Calculated properties

- hydroxylated α-Al2O3(0001), with 15.3 bridging OH per nm², C atom (in C5CrO5; bonded to O and Cr; one of 5 alike) of the adsorbed product of the step Cr(CO)6 → Cr(CO)5* + CO, coverage 0.73 per nm²: PBEsol ΔSCF on r2SCAN+rVV10 geometries (remark: not checked against measurements; the product may have lower forms; less sure, as electrons probably drifted into a level that the hole pulls down) BE(C 1s) − BE(C 1s of C bonded to O and Cr in gaseous Cr(CO)₆) -2.17 eV